Calculated properties

| formula | space group | system | functional | remark | result |
|---|---|---|---|---|---|
| amorphous InGaZnO4 (cooled at 3 K/ps) | - | Ga atom (neighbours O at 1.78, 1.80 and 1.82 Å; nearest metal Ga at 2.55 Å; 1.87 Å from the defect) at an O vacancy (charge +1; the missing O was bonded to 3 Ga; nearest metals Ga at 1.9 Å, Ga at 1.9 Å, Ga at 2.2 Å, Ga at 2.9 Å and Zn at 3.4 Å) | r²SCAN | a learned potential made the glass; this form is never the stable one in HSE06 | s-orbital spin population in the atom's PAW sphere 0.013 electrons; p-orbital spin population in the atom's PAW sphere 0.058 electrons; d-projected spin population within the atomic PAW sphere 0.029 electrons |
| clean (111) surface of copper | - | dichlorobis(cyclopentadienyl)hafnium adsorbed on a full inhibitor layer of acetic acid (bound by AcOH → C2H3O2* + ½ H2; 6.7 per nm²), surface cell area 1.48 nm² | rev-vdW-DF2//r2SCAN+rVV10 | not checked against measurements | molecular ΔE_ads (negative for binding) -0.37 eV |
| complexation reaction [Al(H2O)6]³⁺ + C7H4O3²⁻ = [Al(C7H4O3)(H2O)4]⁺ + 2 H2O in water | - | ligand, in any protonation state: salicylate | ωB97M-V/SMD//B3LYP-D4 with no outer waters | this method missed its lab check; the method's mean absolute error on like measurements is 8.1 log units | log10 of the association constant at 25 °C 34.7; ΔrG° at 25 °C -197.9 kJ/mol |
| polar o-phase (Pca21) HfO2 (111) film with 8 layers of metal ions and vacuum on both sides | - | polarization along c, per 45 Å² cell: 4 H2O on each side, 1 H⁺ removed from the positive side and added to the negative side | one-shot HSE06 on r2SCAN+rVV10 orbitals and geometries | not checked against measurements; some molecules are loosely bound and turn easily; sensitive to the arrangement of H; the k-mesh can miss a band edge | depth of the bulk conduction band minimum below the vacuum level of the positive polar face 0.85 eV; electron affinity from the bulk CBM at the negative polar surface -0.34 eV |
| gas-phase reaction [Li(NEt2)]2 → 2 Li(NEt2) | - | - | a collision-limit estimate on CCSD(T)//PBE0-D3(BJ) | not checked against measurements | upper-limit estimate of log10(k∞ / s⁻¹) at T = 200 °C -5.2; upper-limit estimate of log10(k∞ / s⁻¹) at T = 300 °C -1.1; upper-limit estimate of log10(k∞ / s⁻¹) at T = 400 °C 1.9 |
| clean (110) surface of tungsten | - | reaction [C4H10O3P]H* + HfCp2Me2 → [C4H10O3P]Hf(C5H5)2Me* + CH4 (HfCp2Me2 = bis(cyclopentadienyl)dimethylhafnium) at a full inhibitor layer of butylphosphonic acid (bound by BuPO3H2 → PC4H10O3* + ½ H2; 5.4 per nm²), 1.48 nm² supercell, gas pressure 10 Pa | transition-state theory on optB88-vdW//r2SCAN+rVV10 | not checked against measurements; from a constrained structure, not a true saddle; with estimated vibrations | Arrhenius activation energy of the surface reaction starting from the adsorbed state at 250 °C 4.81 eV; log10 of the forward rate constant from the adsorbed state (s⁻¹) at 250 °C -36.3; log10 of the reactive sticking coefficient at 250 °C -47.7 |
| otherwise H-covered Si(001)-2×1 | - | band of the umbrella of SiH3 bonded to Ge (one mode per cell) at the reacting site after the step SiH3Cl(g) → SiH3* + Cl* (at the two atoms of one dimer (bare Ge and bare Ge)), 2.4 nm² cell | GGA-PBEsol | the product may have lower forms | harmonic vibrational frequency 794 cm^-1 |
| monoclinic ZrO2 | No. 14 | N_O–Vac_O, most stable geometry for each charge state | HSE | not checked against measurements | relaxation volume of the defect with charge 0 -0.1 Å³ |
| ferroelectric SrBi2Ta2O9 | - | point defect Hf_Bi | DD-RSH-CAM + a hydrogenic model with r2SCAN's band mass | spin-orbit coupling matters here, and is left out; less sure for a partly filled d or f shell; this method missed its lab check | E(+1/0) - E_VBM 4.47 eV; E_CBM - E(+1/0) 0.00 eV |
| alpha-Al2O3 | No. 167 | point defect Zn_Al, -1 charge state, 1 × 10²⁰ defects per cm³, excluding phonon scattering by free carriers | PBEsol (partly with r2SCAN force constants) + T-matrix and Boltzmann transport | the same calculation in r2SCAN missed its lab check on dopants that give free carriers; the defect's scattering is probably a little low | in-plane (⊥ c) lattice thermal conductivity at 300 K 29.2 W/(m K); phonon thermal conductivity parallel to the c-axis at T = 300 K 29.5 W/(m K) |
| CH3CH(CH3)NCCH2 adsorbed on Al/Ni-terminated NiAl(110) | - | - | rev-vdW-DF2 | this method missed its lab check | chemisorption or physisorption energy (negative if bound) -1.86 eV; formation energy E_f with respect to gaseous CH4, NH3 and H2 4.30 eV |
| decomposition of surface-bound SiH3SiH to SiH3* and SiH* on Ru/Si-terminated CsCl-type RuSi (110) | - | - | optB88-vdW//rev-vdW-DF2 | the same calculation in rev-vdW-DF2 missed its lab check; a bond is so stretched that an adsorbate may be little more than its pieces | ETS − EIS, with the adsorbed reactant as initial state 0.63 eV |
| Ni(CH2CHCH2)2* on the Ni-terminated δ-Ni2Si(100) surface (axes b < a < c) | - | - | detailed balance with unit sticking on rev-vdW-DF2 | this method missed its lab check on binding energies | lg(k_des/s⁻¹) at T = 200 °C -12.1; lg(k_des/s⁻¹) at T = 300 °C -6.9; lg(k_des/s⁻¹) at T = 400 °C -3.2 |
| perovskite CaTiO3 with 1 Y for Ti and 1 F for O in 8 formula units | - | lowest arrangement found, stress-free, space group P1, pseudocubic axes a ≤ b ≤ c | DFT-LDA | the same calculation in r2SCAN+rVV10 missed its lab check; the cell is polar, so this may be a frozen ferroelectric's response | polar soft-mode frequency ωSM along a 139 cm^-1; soft-mode frequency (E ∥ b) 96 cm^-1; soft-mode wavenumber along c 114 cm^-1; soft-mode share of the a-axis lattice permittivity 0.12; soft-mode fraction of the ionic dielectric constant along b 0.28; c-axis soft-mode contribution normalized to the c-axis ionic dielectric constant 0.12 |
| clean (0001) surface of ruthenium | - | reaction Ru(C6H6)(chd) → C12H13Ru* + H* (by C-H scission; Ru(C6H6)(chd) = (benzene)(1,3-cyclohexadiene)ruthenium), 1.01 nm² supercell, gas pressure 10 Pa | transition-state theory on rev-vdW-DF2//r2SCAN+rVV10 | this method missed its lab check on sticking probabilities; crowded by its periodic images; the adsorbed molecule has a nearly broken bond | Arrhenius activation energy of the surface reaction starting from the adsorbed state at 250 °C 0.72 eV; log10 of the forward rate constant from the adsorbed state (s⁻¹) at 250 °C 7.8 |
| gas-phase ion-pair formation e⁻ + Sn(tBu)(NMe2) → Sn(NMe2)⁻ + tBu⁺ + e⁻ | - | - | r2SCAN-D4//ωB97X-D3(BJ) | not checked against measurements | 0 K thermochemical threshold energy 7.65 eV |
| seventh intermediate in the aqueous cleavage of the Si-N bond of SiF2-NH in the ring SiF2NH(SiH2NH)2 (a cluster model of silicon nitride) by acid hydrolysis with H3O⁺ | - | 3 further explicit waters, etchant at 1 mol/L, associative path; at this point: adduct | ωB97M-V/SMD//B3LYP-D4 | - | Si-N WBO (bond to leaving group) 0.42; IAO partial charge of the central Si 1.88 e; IAO atomic charge on the departing N atom -0.94 e |
| uncovered Pd(111) surface | - | reaction MoO2Cl2 → MoO2Cl* + Cl* (dissociative adsorption), 1.05 nm² supercell | r2SCAN+rVV10 | r2SCAN+rVV10's magnetism here may be an artefact | Bader partial charge of the reacting palladium atom at the transition state 0.07 e; Bader partial charge of the reacting molybdenum atom at the transition state 2.29 e; Bader partial charge of the reacting chlorine atom at the transition state -0.47 e |
| reaction of OH⁻ with GeH(GeH3)F-H (a germanium cluster model) in water that breaks the Ge–H bond | - | 3 added explicit waters, c(etchant) = 1 mol/L, along the associative path | LC-ωPBE-D3(BJ)/SMD//B3LYP-D4 | this method missed its lab check; in ωB97M-V/SMD it lies below a neighboring minimum, so is no barrier from that side | ΔG(TS3, H transfer) vs. separated reactants at 25 °C 98.2 kJ/mol |
| molybdenum film growth reaction Mo(CH2CHCHCH2)3(g) + 3 CH3OH(g) → Mo(s) + 6 C2H4(g) + 3 HCHO(g) | - | - | ωB97M(2) with measured sublimation enthalpies | the same calculation in ωB97M-V missed its lab check | heat of reaction at 298 K (ΔH) 2.86 eV |
| the gas-phase ion-pair formation e⁻ + ReO3(OMe) → ReO2(OMe)⁺ + O⁻ + e⁻ | - | - | CCSD(T)//ωB97X-D3(BJ) | not checked against measurements; some of this molecule's thresholds have a large triples correction | 0 K thermochemical threshold energy 13.47 eV |
| gas-phase abstraction Ru(CH2CHCHCH2)(PhEt) + CH3 → Ru(cyclo[C(CH2CH2)CHCHCHCHCH])(CH2CHCHCH2) + CH4 | - | PhEt: ethylbenzene | transition-state theory with Eckart tunneling on ωB97M-V//ωB97X-D3(BJ) | not checked against measurements | log10 k_HPL at 100 °C (k in cm³/molecule/s) -20.6; log10 k_HPL at 200 °C (k in cm³/molecule/s) -19.4; log10 k_HPL at 300 °C (k in cm³/molecule/s) -18.4; log10 k_HPL at 400 °C (k in cm³/molecule/s) -17.7 |
| unpassivated, adsorbate-free Si(001) surface, 2×1 | - | reaction SnH4(g) → SnH3* + H* (dissociative adsorption; SnH3 goes to the Ge atom and H to the Si atom) at the two atoms of one dimer (bare Si and bare Ge), 2.36 nm² supercell | r2SCAN+rVV10 | - | transition-state interatomic distance of the Sn–Ge bond made in the reaction 3.18 angstrom; transition-state interatomic distance of the H–Si bond made in the reaction 1.60 angstrom; TS bond length of the Sn–H bond that is cleaved 1.98 angstrom; lower bound on ν_imag at the transition state 52 cm^-1 |
| gaseous FeI(CO) | - | name: carbonyliodoiron | binary-encounter-Bethe (BEB) theory on Hartree-Fock orbitals with an ωB97M-V threshold | not checked against measurements; Hartree-Fock's electronic state may differ from DFT's | total electron ionization cross section at 10 eV 0.119 Å²; total electron ionization cross section at 12 eV 1.03 Å²; total electron ionization cross section at 15 eV 2.68 Å²; total electron ionization cross section at 20 eV 4.98 Å²; total electron ionization cross section at 30 eV 8.06 Å²; total electron ionization cross section at 50 eV 10.3 Å² |